Computed values

Task: estimate the PET-OMat-S (machine-learned potential) result for Mo3Ti [Fm-3m].
Answer: formation enthalpy -0.11 eV/atom

Task: estimate the r2SCAN result for BaLa3Zn2 [P4mm].
Answer: formation enthalpy -0.18 eV/atom